Calculated properties

When W_Si in 3C-SiC (charge +2, no free-carrier scattering, 1e20 defects/cm³) is calculated with HSE06 (partly with r²SCAN force constants) + T-matrix and Boltzmann transport (remark: the same calculation in r2SCAN missed its lab check on dopants that give free carriers; the defect's scattering is probably a little low; from a small supercell, whose images affect the defect strongly), the average inverse relaxation time for phonon-defect scattering at 2 THz (force-constant change ΔK only) is 0.15 ns⁻¹, the average inverse relaxation time for phonon-defect scattering at 3 THz (force-constant change ΔK only) is 0.77 ns⁻¹, the average inverse relaxation time for phonon-defect scattering at 4 THz (force-constant change ΔK only) is 2.5 ns⁻¹, the average inverse relaxation time for phonon-defect scattering at 6 THz (force-constant change ΔK only) is 12 ns⁻¹, the average inverse relaxation time for phonon-defect scattering at 8 THz (force-constant change ΔK only) is 40 ns⁻¹ and the average inverse relaxation time for phonon-defect scattering at 12 THz (force-constant change ΔK only) is 46 ns⁻¹. We ran optB88-vdW//rev-vdW-DF2 on the reaction SiHOH* → OH* + SiH* on Si-terminated Mo5Si3(110) (remark: not checked against measurements) and found that its reaction energy for separately adsorbed reactants and products is 0.09 eV. When BN(C(CH3)(NCH3))(CH3)* + H* formation from BHN(C(CH3)(NCH3))(CH3)* on a (10-15)-oriented Ru surface is calculated with harmonic transition-state theory on optB88-vdW//rev-vdW-DF2 (remark: the same calculation in rev-vdW-DF2 missed its lab check on barriers; a bond is so stretched that an adsorbate may be little more than its pieces), the log10(kf/s⁻¹) at 200 °C is 12.2, the log10(kf/s⁻¹) at 300 °C is 12.2 and the log10(kf/s⁻¹) at 400 °C is 12.2. When a Cl atom (in Cl3Si; bonded to Si; one of 3 alike) of reacted SiCl4 (split into Cl3Si (on O) and Cl (on Mo)) on Mo(110), with half a layer of O in threefold hollows (2×1) (coverage 0.89 per nm²) is calculated with PBEsol ΔSCF on r²SCAN+rVV10 geometries (remark: not checked against measurements; other products may be lower), the Cl 2p3/2 core-level shift (CLS) from Cl bound to Si in gas-phase SiCl4 after conversion to the vacuum scale by adding the adsorbate-free surface's work function is -1.33 eV. We ran B2GP-PLYP-D3(BJ)//ωB97X-D3(BJ) on the electron-attachment-induced cleavage of vapor-phase IrO2Br2 into neutral IrOBr2 and the atomic oxygen anion (remark: not checked against measurements; spin-contaminated) and found that its thermochemical threshold at 0 K is 1.80 eV. When amorphous indium zinc oxide (In:Zn = 5:1 in atomic ratio) with interstitial fluorine (at a site where it rests at charge -1 as a fluoride ion, with F bonded to In at 2.16 Å, In at 2.40 Å, In at 2.47 Å, In at 2.50 Å, Fermi level at the conduction band minimum, against ½F2) is calculated with HISS (remark: a learned potential made the glass; not checked against measurements; one site in one model), the energy required to form the defect in charge state -1 is -2.86 eV. We ran HSE on Al_Si-As_Si in quartz (SiO2) [P3221] (charge -1, spin 1/2, about C1 symmetry, nucleus: As with 4 O at 1.69 to 1.85 Å, part of the defect and with the most spin) (remark: this charge is never the stable one) and found that its arsenic-75 quadrupolar coupling constant CQ is -120 MHz, its asymmetry parameter η is 0.11, its Voronoi spin population of the atom is 0.407 electrons, its s-projected spin magnetization within the atom's PAW sphere is 0.165 electrons, its p-projected spin magnetization within the atom's PAW sphere is 0.100 electrons and its atomic d spin population ρd (PAW sphere) is 0.012 electrons. We ran r²SCAN+rVV10//rev-vdW-DF2 on the reaction TiCpCl* → TiCl* + (Cp)* on Si-terminated C54-TiSi2(111) (remark: this method puts whole depositions too far uphill; the surface itself rearranges) and found that its reaction energy for separately adsorbed reactants and products is 0.75 eV. We ran ωB97M-V//ωB97X-D3(BJ) on gaseous ZrMe⁻ (triplet, anion of: methylzirconium) (remark: the singlet is spin-contaminated, so the true gap is probably about twice this) and found that its singlet–triplet electronic energy gap (ES − ET) is 0.29 eV. When the gas-phase reaction SnCl3(NEt2) → SnHCl3 + EtN=CHMe is calculated with r²SCAN-D4//PBE0-D3(BJ) (remark: not checked against measurements), the reaction enthalpy change, ΔH_rxn (298 K) is 84.7 kJ mol⁻¹. We ran r²SCAN+rVV10 on one Ru adatom on free-standing graphene with an isolated C vacancy at a biaxial tensile strain of 2% (at the transition state for passing through) and found that its distance from the sheet's mid-plane is 0.00 Å, its atoms-in-molecules (AIM) charge on Ru is 0.66 e, its minimum Ru–C distance is 1.77 Å and its energy cost of deforming the sheet is 1.25 eV. When gaseous In2(OtBu)6 in the saturated vapor over solid In2(OtBu)6 (molecular crystal, space group P-1, 1 formula unit per primitive cell, an ordered model of a disordered crystal) is calculated with r²SCAN+rVV10//rev-vdW-DF2 (remark: the same calculation in rev-vdW-DF2 missed its lab check on differences between like compounds; melting and decomposition are ignored; a very soft mode may overstate the entropy and pressure), the molar fraction at a saturation vapour pressure of 1 Torr is 1.